Simulation summary

crystal & case & functional & remark & quadrupole coupling C_Q of ¹¹⁵In [MHz] \\
\hline
amorphous InGaZnO4 (cooled at 3 K/ps) & In atom (bonded to 5 O; to 6 O without the defect; 2.52 Å from the defect) at an O vacancy (charge +2; the missing O was bonded to 2 In and 2 Ga; nearest metals Ga at 2.0 Å, Ga at 2.3 Å, In at 2.5 Å, In at 2.5 Å and Ga at 3.0 Å) & HSE06 on r²SCAN geometries & such values missed their lab check, which had only other elements; a learned potential made the glass & 98 \\